{"formula": "WV9(010) surface", "sg": "P21/m", "case": "8.4 Å film", "xc": "MACE-MPA-0 (machine-learned potential)", "surface energy [J/m²]": 2.53}
{"formula": "SnCrAgSe4", "sg": "Imma", "xc": "GAM", "volume [Å³ per atom]": 26.3}
{"formula": "Nb6PtAl", "sg": "Pm-3", "xc": "HSE03", "density of states within about 0.4 eV of the Fermi level [states/eV per atom]": 1.054}
{"formula": "MgCaGe", "sg": "Pnma", "xc": "r2SCAN+rVV10", "volume [Å³ per atom]": 22.9}
{"formula": "Au4Ti(101) surface", "sg": "I4/m", "case": "16.9 Å film", "xc": "SOGGA", "work function [eV]": 5.07}
{"formula": "MoTi2SeTe5", "sg": "Cm", "xc": "HSE06", "theoretical band gap [eV]": 0.00}
{"formula": "TiTaO4", "sg": "P21/c", "xc": "MACE-MPA-0 (machine-learned potential)", "remark": "without LO-TO splitting", "highest zone-center phonon frequency [cm⁻¹]": 662}
{"formula": "CaCs2I4", "sg": "I4/mmm", "xc": "optPBE-vdW", "hole mass (harmonic mean over directions) [m_e]": 1.797}
{"formula": "H3CuZnO3Cl", "sg": "P21/m", "case": "neutral V_H center (site 1 of 2), 36-atom cell", "xc": "PBEsol", "net spin moment of the cell [μB]": 3, "largest spin moment on one atom [μB]": 0.607}
{"formula": "Cu3Nb4", "sg": "Cmmm", "case": "Ta_Nb center (15-fold site), 1 in 16", "xc": "WC", "density of states within about 0.4 eV of the Fermi level [states/eV per atom]": 0.901}
{"formula": "ZnLaPO(100) surface", "sg": "P4/nmm", "case": "8.0 Å film", "xc": "r2SCAN", "ionization potential [eV]": 4.00}
{"formula": "BiCu4Mg", "sg": "F-43m", "xc": "HSE06", "bulk modulus [GPa]": 87}